{"formula": "magnesium indium telluride", "sg": "I-4", "case": "p-type carriers", "xc": "HSE06 with spin–orbit coupling", "S at carrier concentration 1e+18 cm⁻³ and T = 600 K [μV K⁻¹]": 590, "S at carrier concentration 1e+19 cm⁻³ and T = 600 K [μV K⁻¹]": 393, "S at carrier concentration 1e+20 cm⁻³ and T = 600 K [μV K⁻¹]": 207, "S at carrier concentration 1e+21 cm⁻³ and T = 600 K [μV K⁻¹]": 72}
{"formula": "aragonite-type barium carbonate", "case": "p-type carriers", "xc": "r2SCAN with spin–orbit coupling", "S at carrier concentration 1e+18 cm⁻³ and T = 600 K [μV K⁻¹]": 781, "S at carrier concentration 1e+19 cm⁻³ and T = 600 K [μV K⁻¹]": 583, "S at carrier concentration 1e+20 cm⁻³ and T = 600 K [μV K⁻¹]": 385, "S at carrier concentration 1e+21 cm⁻³ and T = 600 K [μV K⁻¹]": 187}